First-principles data

Within r2SCAN, Ta3NbS8 (space group P-3m1) (remark: doubtful: it includes the strain energy of another functional's geometry) is found to have an energy of mixing from TaS2 and NbS2 in the P-3m1 structure of -2.811 meV/atom.